Calculated properties

## monoclinic HfO2, substitutional niobium impurity at the hafnium site next to a nitrogen interstitial
HSE results
remark: Nb_Hf–N_i can rearrange into a lower defect; N_i can rearrange into a lower defect
Eb (Fermi level at the host's own trapped hole's level, energy released on pairing): 0.00 eV
Eb (Fermi level in the middle of the gap, energy released on pairing): 0.70 eV
Eb (neutral pair from neutral constituents, energy released on pairing): 1.88 eV